First-principles data

NbSe₂ in #194, substitutional iridium impurity at the niobium site (site 2 of 2), substituted fraction x = 1/12 / r²SCAN+D3(BJ)-ATM (remark: doubtful) / substitution energy: 2.21 eV
AgMgPtZr (110) in #216, d_slab = 4.6 Å / HSE06 / calculated band gap: 0.00 eV
HfW2O8 in P-3m1 / HSE06 / calculated largest energy gap near the Fermi level: 5.239 eV / calculated highest occupied to lowest unoccupied eigenvalue gap: 5.239 eV
O₆SbSrV in #8 / r2SCAN (remark: doubtful: the cell and its end members may not have kept one structure) / ΔH_mix relative to SrV₂O₆ (C2/m) and SrSb₂O₆ (C2/m): 29.45 meV atom⁻¹
AsCuMg (101̄0) in #186, d_slab = 7.1 Å / HSE06 (remark: doubtful: it includes the strain energy of another functional's geometry) / surface formation energy: 1.01 J/m^2
TaRhNiCu in I-4m2, (100) surface, 7.6 Å film / WC / average DOS within approximately ±0.2 eV of the Fermi level: 0.856 states/eV per atom
MgNSc₂ (112̄0) in #194, d_slab = 6.4 Å / r2SCAN / surface formation energy: 1.38 J/m^2
Co₄Ir₂TaV₃ in #38 / LDA (remark: doubtful: it includes the strain energy of another functional's geometry) / ΔH_mix relative to Ta₂IrCo₂ (P4/mbm) and V₂IrCo₂ (P4/mbm): 21.09 meV atom⁻¹
As₄GaIn₄N in #87 / PET-MAD-S 1.6 (machine-learned potential) / formation enthalpy: 0.02 eV/atom
CoIn (101̄1) in #191, d_slab = 10.4 Å / r²SCAN+rVV10 / average DOS within approximately ±0.2 eV of the Fermi level: 0.415 states/eV per atom / spin polarization around the Fermi energy: -8.23 % / largest atomic spin magnetic moment: 1.745 Bohr magnetons
Ga₅PtSc₃ (101̄0) in #189, d_slab = 11.4 Å / HSE06 (remark: doubtful: it includes the strain energy of another functional's geometry) / surface formation energy: 1.63 J/m^2
Au₅Hf₃ (110) in #123, d_slab = 9.9 Å / LDA / vacuum work function: 4.39 eV